First-principles data

| Compound | Space group | Case | Method | Remark | Result |
|---|---|---|---|---|---|
| trigonal ordered In₀.₅Al₀.₅P | P3m1 | - | PBEsol | - | electron band mass 0.37 m0 |
| GdFeO3-type LaVO₃ | - | spin-unpolarized | r²SCAN+rVV10 | doubtful: it includes the strain energy of another functional's geometry | energy difference E − E_FM (reference initialized as FM) 621.9 meV per V atom |